Within DFT (r2SCAN), NaAl3V2O9 [P-3] is found to have a ρ_calc of 4.01 g/cm³, an energy relative to competing phases of 58 meV per atom and a cohesive energy of 6.01 eV/atom.